According to r2SCAN+D3(BJ), an ultrathin sheet of ZrS2 (zirconium(IV) sulfide) (R-3m) (4 ML) has a mean electron effective mass of 0.49 m_e.
At the DFT (PBEsol) level, Mg2Cd8S6TeSe3 (Pm) shows a mean electron effective mass of 0.11 m_e.
According to r2SCAN+D3(BJ), an ultrathin sheet of CaOBr (C2/m) (1L nanosheet) (remark: doubtful) has a mean electron effective mass of 0.87 m_e.
At the r2SCAN+D4 level, an ultrathin sheet of SrI2 (strontium diiodide) (R-3m) (1L nanosheet) shows a mean electron effective mass of 0.61 m_e.